At the r2SCAN+rVV10 level, an F atom (in F6Mo; bonded to Mo; one of 4 alike) of reacted MoF6 (split into F5MoO (with O from the slab, on Ga) and F (on Ga)) on hydroxylated β-Ga2O3(010), with 5.8 terminal OH and 5.8 bridging OH per nm² (coverage 0.73 per nm²) (remark: other products may be lower) shows a bond length F-Mo of 1.86 Å and a height above the adsorbate-free surface's top heavy atom of 2.8 Å.